LaInGe in Cmcm was studied in DFT (r2SCAN), where its average net Bader charge per La atom equals 1.39 e, its average net Bader charge per In atom equals -0.22 e and its average net Bader charge per Ge atom equals -1.17 e. Within r²SCAN+rVV10, Ba12GaSi3S20 in Pm is found to have a C11 of 73.2 GPa, a C12 of 34.6 GPa, a C13 of 25.3 GPa, a C22 of 97.3 GPa, a C23 of 27.6 GPa and a C33 of 72.9 GPa. NpI2Br in C2/m, monoclinic was studied in hybrid DFT (HSE06), where its calculated minimum direct energy gap equals 2.63 eV. Within DFT (r2SCAN), Rh7Ga in Fm-3m, cubic is found to have an imaginary dielectric function ε2 (interband only) at 0.5 eV of 134, an imaginary dielectric function ε2 (interband only) at 0.75 eV of 61, an imaginary dielectric function ε2 (interband only) at 1 eV of 51, an imaginary dielectric function ε2 (interband only) at 1.25 eV of 49, an imaginary dielectric function ε2 (interband only) at 1.5 eV of 46 and an imaginary dielectric function ε2 (interband only) at 2 eV of 23. Ba2AuInTe5 in Cmc2_1, orthorhombic was studied in r²SCAN+rVV10, where its ΔHf equals -0.99 eV/atom. Within DFT (r2SCAN), Sr2Mg4GaSn3 in P-4m2 is found to have an ε1 at 633 nm of 9.8 and a dielectric loss factor ε″ at 633 nm wavelength of 13. La3Pt2Si4 in C2/m, monoclinic was studied in DFT (r2SCAN), where its unscreened Drude plasma frequency ħω_p equals 2.74 eV, its lowest principal unscreened plasma frequency equals 2.08 eV, its lowest plasmon frequency equals 14.25 eV, its opaque-surface solar absorptance α_sol equals 50 %, its T_lum (film thickness 10 nm) equals 37 % and its hyperbolic spectral bandwidth Δ(ħω) equals 0.00 eV. Cs2RbYF6 in Fm-3m was studied in DFT (r2SCAN), where its mean Bader basin volume V_Bader of Cs equals 39.0 Å^3, its mean Bader basin volume V_Bader of Rb equals 24.0 Å^3, its mean Bader basin volume V_Bader of Y equals 12.1 Å^3 and its mean Bader basin volume V_Bader of F equals 18.5 Å^3.